DFT results

r2SCAN+rVV10 gives the etch step *Ir + *Br → IrBr(g) (the Ir is an adatom, and takes Br from the terrace) on Ir(111) with a terrace Br density of 1.0 per nm² (1.02 nm² supercell) an atomic charge of the reacting Br atom at the transition state from Bader analysis of -0.30 e.